[transition-state theory on r²SCAN+rVV10] methylated amorphous SiO₂ as a model for SiOCH, with 2.8 Si–CH₃ nm⁻² and 1.4 OH nm⁻², reaction O-H* + Ir(MeCp)(chd) → O-Ir(MeCp)(chd·H)* (Ir(MeCp)(chd) = (1,3-cyclohexadiene)(methylcyclopentadienyl)iridium), 1.45 nm² periodic slab, gas held at 10 Pa (remark: this method missed its lab check on sticking probabilities; one patch of a glass that a learned potential made; the product can fall back, so it assumes a further step that takes 1 s; the slab may have a lower form): common logarithm of the net per-site reaction rate in s⁻¹ at 150 °C, competition from other reactions ignored = -10.6, common logarithm of the net per-site reaction rate in s⁻¹ at 250 °C, competition from other reactions ignored = -11.2, common logarithm of the net per-site reaction rate in s⁻¹ at 350 °C, competition from other reactions ignored = -12.0, common logarithm of the net per-site reaction rate in s⁻¹ at 450 °C, competition from other reactions ignored = -12.5
[transition-state theory on rev-vdW-DF2//r²SCAN+rVV10] Cu(111) (clean surface), reaction Ru(tmm)(CO)3 → Ru(tmm)(CO)2* + CO* (Ru(tmm)(CO)3 = tricarbonyl(trimethylenemethane)ruthenium) at a full inhibitor layer of butyltrihydroxysilane (bound by Si(nBu)(OH)3 → SiC4H11O3* + ½ H2; 5.4 per nm²), 1.48 nm² periodic slab, gas held at 10 Pa (remark: not checked against measurements; a surface atom is drawn up, over an unknown barrier; from a constrained structure, not a true saddle; its electronic state is in doubt; the final products' energy is unknown; the reference layer relaxed to a lower form; with estimated vibrations): common logarithm of the net per-site reaction rate in s⁻¹ at 150 °C, competition from other reactions ignored = -42.4, common logarithm of the net per-site reaction rate in s⁻¹ at 250 °C, competition from other reactions ignored = -34.5, common logarithm of the net per-site reaction rate in s⁻¹ at 350 °C, competition from other reactions ignored = -29.1
[transition-state theory on r²SCAN+rVV10] Co(0001) (clean surface), reaction Ru(EtCp)(NC4H4) → C11H12NRu* + H* (by C-H scission; Ru(EtCp)(NC4H4) = (ethylcyclopentadienyl)(pyrrolyl)ruthenium), 0.84 nm² periodic slab, gas held at 10 Pa (remark: this method missed its lab check on sticking probabilities; a higher saddle may lie on the way; assumes that the H is carried off; crowded by its periodic images; the adsorbed molecule has a nearly broken bond): common logarithm of the net per-site reaction rate in s⁻¹ at 150 °C, competition from other reactions ignored = -0.8, common logarithm of the net per-site reaction rate in s⁻¹ at 250 °C, competition from other reactions ignored = 1.9, common logarithm of the net per-site reaction rate in s⁻¹ at 350 °C, competition from other reactions ignored = 3.5
[transition-state theory on r²SCAN+rVV10] bare W(110), reaction Hf(NMe2)4 → C8H23HfN4* + H* (by C-H scission; Hf(NMe2)4 = tetrakis(dimethylamido)hafnium) at a full inhibitor layer of butanethiol (bound by BuSH → C4H9S* + ½ H2; 6.1 per nm²), 1.48 nm² cell, gas at 10 Pa (remark: not checked against measurements; from a constrained structure, not a true saddle; the final products' energy is unknown; with estimated vibrations): common logarithm of the net per-site reaction rate in s⁻¹ at 150 °C, competition from other reactions ignored = -84.6, common logarithm of the net per-site reaction rate in s⁻¹ at 250 °C, competition from other reactions ignored = -69.8, common logarithm of the net per-site reaction rate in s⁻¹ at 350 °C, competition from other reactions ignored = -59.6
[transition-state theory on rev-vdW-DF2//r²SCAN+rVV10] hydroxylated m-HfO₂(1̄11) (2.3 terminal OH/nm², 2.3 bridging OH/nm²), reaction O-H* + Hf(NMe2)4 → O-Hf(NMe2)3* + HNMe2 (Hf(NMe2)4 = tetrakis(dimethylamido)hafnium) at a full inhibitor layer of (dimethylamino)trimethylsilane (bound by SiMe3(NMe2) + H* → SiC3H9* + C2H7N; 3.1 per nm²), 1.31 nm² periodic slab, gas held at 10 Pa (remark: not checked against measurements; from a constrained structure, not a true saddle; the final products' energy is unknown; with estimated vibrations): common logarithm of the net per-site reaction rate in s⁻¹ at 150 °C, competition from other reactions ignored = -59.7, common logarithm of the net per-site reaction rate in s⁻¹ at 250 °C, competition from other reactions ignored = -49.9, common logarithm of the net per-site reaction rate in s⁻¹ at 350 °C, competition from other reactions ignored = -43.3
[transition-state theory on rev-vdW-DF2//r²SCAN+rVV10] bare TiN(100) surface, reaction LaCp3 → C15H14La* + H* (by C-H scission, on the surface's metal atoms; LaCp3 = tris(cyclopentadienyl)lanthanum), 1.16 nm² periodic slab, gas held at 10 Pa (remark: this method missed its lab check on sticking probabilities; assumes that the H is carried off): common logarithm of the net per-site reaction rate in s⁻¹ at 150 °C, competition from other reactions ignored = -2.1, common logarithm of the net per-site reaction rate in s⁻¹ at 250 °C, competition from other reactions ignored = -1.9, common logarithm of the net per-site reaction rate in s⁻¹ at 350 °C, competition from other reactions ignored = -1.8, common logarithm of the net per-site reaction rate in s⁻¹ at 450 °C, competition from other reactions ignored = -1.6
[transition-state theory on r²SCAN+rVV10] Ru(0001) (clean surface), reaction TiBr4 → TiBr3* + Br* at a full inhibitor layer of (dimethylamino)trimethylsilane (bound by SiMe3(NMe2) → SiC5H14N* + ½ H2; 1.9 per nm²), less one molecule per cell,, 1.57 nm² periodic slab, gas held at 10 Pa (remark: not checked against measurements; an unconfirmed saddle; other bonds change too; the inhibitors move aside, over an unknown barrier; the product can fall back, so it assumes a further step that takes 1 s; with estimated vibrations): common logarithm of the net per-site reaction rate in s⁻¹ at 250 °C, competition from other reactions ignored = -2.8, common logarithm of the net per-site reaction rate in s⁻¹ at 400 °C, competition from other reactions ignored = -2.1, common logarithm of the net per-site reaction rate in s⁻¹ at 550 °C, competition from other reactions ignored = -1.6
[transition-state theory on HSE06-D3(BJ)//r²SCAN+rVV10] a-Al₂O₃ (7.2 OH/nm²), reaction O-[C5H10F3Si]* + MoO2Cl2 → O-MoO2Cl* + [C5H10F3Si]Cl at a full inhibitor layer of (dimethylamino)dimethyl(3,3,3-trifluoropropyl)silane (bound by SiMe2(C2H4CF3)(NMe2) + H* → SiC5H10F3* + C2H7N; 1.8 per nm²), less one molecule per cell,, 1.11 nm² periodic slab, gas held at 10 Pa (remark: not checked against measurements; one patch of a glass that a learned potential made; the slab has a lower form; with estimated vibrations): common logarithm of the net per-site reaction rate in s⁻¹ at 250 °C, competition from other reactions ignored = -3.1, common logarithm of the net per-site reaction rate in s⁻¹ at 400 °C, competition from other reactions ignored = -1.0, common logarithm of the net per-site reaction rate in s⁻¹ at 550 °C, competition from other reactions ignored = -0.9
[transition-state theory on optB88-vdW//r²SCAN+rVV10] Cu₂O(100) with 5.6 bridging OH per 100 Å² (model for the native oxide on copper), reaction Ru(EtCp)2 → C14H17Ru* + H* (by C-H scission, and then H2O leaves to the gas; Ru(EtCp)2 = bis(ethylcyclopentadienyl)ruthenium) at a full inhibitor layer of 3-hexyne (bound by hexyne + H* → C6H11*; 2.8 per nm²), less one molecule per cell,, 1.43 nm² periodic slab, gas held at 10 Pa (remark: not checked against measurements; with estimated vibrations): common logarithm of the net per-site reaction rate in s⁻¹ at 150 °C, competition from other reactions ignored = -4.1, common logarithm of the net per-site reaction rate in s⁻¹ at 250 °C, competition from other reactions ignored = -3.1, common logarithm of the net per-site reaction rate in s⁻¹ at 350 °C, competition from other reactions ignored = -2.8
[transition-state theory on HSE06-D3(BJ)//r²SCAN+rVV10] amorphous WO₃ slab with a surface OH density of 4.1 per nm², modeling the native oxide on tungsten, reaction O-H* + MoCl5 → O-MoCl4* + HCl at a full inhibitor layer of acetic acid (bound by AcOH + OH* → C2H3O2* + H2O; 3.4 per nm²), less one molecule per cell,, 1.46 nm² periodic slab, gas held at 10 Pa (remark: not checked against measurements; a product has no bond to the surface, and might desorb; an unconfirmed saddle; its electronic state is in doubt; may be too low, as electrons probably enter the slab's coarsely sampled conduction band; one patch of a glass that a learned potential made; with estimated vibrations): common logarithm of the net per-site reaction rate in s⁻¹ at 250 °C, competition from other reactions ignored = -4.9, common logarithm of the net per-site reaction rate in s⁻¹ at 400 °C, competition from other reactions ignored = -3.9, common logarithm of the net per-site reaction rate in s⁻¹ at 550 °C, competition from other reactions ignored = -3.3
[transition-state theory on r²SCAN+rVV10] amorphous Si₃N₄ surface with 4.3 NH₂ nm⁻² and 4.3 NH nm⁻², reaction N-H* + CCTBA → N-Co2(CO)6(C6H10·H)* (with further changes of bonds; CCTBA = dicobalt hexacarbonyl tert-butylacetylene), 1.16 nm² periodic slab, gas held at 10 Pa (remark: this method missed its lab check on sticking probabilities; a higher saddle may lie on the way; a lower path may exist; a lower, reacted state exists; its edge-sharing tetrahedra may be unusually reactive; one patch of a glass that a learned potential made; other bonds change too; the product can fall back, so it assumes a further step that takes 1 s; the slab has a lower form; with estimated vibrations): common logarithm of the net per-site reaction rate in s⁻¹ at 150 °C, competition from other reactions ignored = -17.0, common logarithm of the net per-site reaction rate in s⁻¹ at 250 °C, competition from other reactions ignored = -13.9, common logarithm of the net per-site reaction rate in s⁻¹ at 350 °C, competition from other reactions ignored = -12.3, common logarithm of the net per-site reaction rate in s⁻¹ at 450 °C, competition from other reactions ignored = -12.3
[transition-state theory on rev-vdW-DF2//r²SCAN+rVV10] NH₂/H-terminated Si(100)-(2×1) (one of each per dimer, all NH₂ on the same side of the dimer row), reaction Si-H* + HfCp(NMe2)3 → Si-Hf(C5H5)(NMe2)2* + HNMe2 (HfCp(NMe2)3 = (cyclopentadienyl)tris(dimethylamido)hafnium), 1.18 nm² periodic slab, gas held at 10 Pa (remark: this method missed its lab check on sticking probabilities; a lower path may exist; with estimated vibrations): common logarithm of the net per-site reaction rate in s⁻¹ at 150 °C, competition from other reactions ignored = -7.2, common logarithm of the net per-site reaction rate in s⁻¹ at 250 °C, competition from other reactions ignored = -6.8, common logarithm of the net per-site reaction rate in s⁻¹ at 350 °C, competition from other reactions ignored = -6.5, common logarithm of the net per-site reaction rate in s⁻¹ at 450 °C, competition from other reactions ignored = -6.3